Calculated properties

AM05 run on ordered Hf0.75Zr0.25O2 in P1 (remark: doubtful: it includes the strain energy of another functional's geometry) finished: E_mix (ref. HfO2 and ZrO2, both Pca21) = 0.108 meV per atom
MACE-MPA-0 (machine-learned potential) run on HfZrO4 in Pc finished: E_mix (ref. HfO2 and ZrO2, both Pca21) = 1.941 meV per atom